Calculated properties

When AgBS2 (C2/m) is calculated with PET-MAD-S 1.6 (machine-learned potential), the incompressibility is 51 GPa.

We ran PET-MAD-S 1.6 (machine-learned potential) on francium sodium thallium fluoride (Fr2NaTlF6) (Fm-3m) and found that its incompressibility is 46 GPa.

We ran DFT (PBEsol) on Hf3Pd3Cu2AuIn3 (Imm2) and found that its incompressibility is 152 GPa.

We ran PET-OMat-S (machine-learned potential) on ordered NbMo0.5W0.5 (Ama2) and found that its incompressibility is 213 GPa.